DFT results

formula, space group, case, method, remark, result
BaCaAu2, Fm-3m, "(110) surface, 5.3 Å film", r²SCAN, doubtful, work function 2.14 eV
IrCo2AgAl4, "R-3m, no. 166", -, r²SCAN, -, lattice constant a 4.182 Å; lattice constant c 20.64 Å; density 8.379 g/cm³; mean distance to the nearest neighbour 2.507 Å; shortest distance between two atoms 2.480 Å